B3LYP-D4/C-PCM gives Hf–O bond cleavage in Hf(OH)$_{3}$-OHf(OH)$_{3}$ (a cluster model of HfO$_{2}$) by H$_{3}$PO$_{4}$ in aqueous solution (pathway with the entering group first bound to the metal, at 1 M etchant with 2 more explicit waters) (remark: this method missed its lab check; the metal has fewer neighbors than in many solids, so may react far more easily than its film; the metal may hold too few waters; ωB97M-V's barriers on metals are below measured ones; forms with a further bridge, which can be much lower, were left out) a Gibbs energy rise at 25 °C (between the two points that set ωB97M-V's barrier) of 46.8 kJ/mol.
B3LYP-D4/C-PCM predicts that Sn(OH)F$_{2}$–OSn(OH)$_{3}$ + H2O (aqueous Sn–O cleavage, SnO$_{2}$ cluster model) (hydrolysis in pure H₂O, 3 explicit waters in addition to the reactants) (remark: this method missed its lab check; the metal has fewer neighbors than in many solids, so may react far more easily than its film; the metal may hold too few waters; ωB97M-V's barriers on metals are below measured ones; forms with a further bridge, which can be much lower, were left out) has a Gibbs energy rise at 25 °C (between the two points that set ωB97M-V's barrier) of 53.2 kJ/mol.
B3LYP-D4/C-PCM predicts that splitting of Si(OSiH$_{3}$)$_{2}$(OH)–CH$_{3}$ (a cluster mimicking low-k organosilica) at the Si–C bond by H$_{3}$PO$_{4}$ under aqueous conditions (3 extra explicit H2O, [etchant] = 1 M, direct route, no adduct) (remark: this method missed its lab check) has a Gibbs energy rise at 25 °C (between the two points that set ωB97M-V's barrier) of 202.5 kJ/mol.